Calculated properties

At the r²SCAN level, LaAuGa (space group C2/m) shows a La 5d PDOS at E_F (states/eV/La atom) of 0.73, a La 4f PDOS at E_F (states/eV/La atom) of 0.10, an Au 5d PDOS at E_F (states/eV/Au atom) of 0.072, a Ga 4s PDOS at E_F (states/eV/Ga atom) of 0.025 and a Ga 4p PDOS at E_F (states/eV/Ga atom) of 0.52.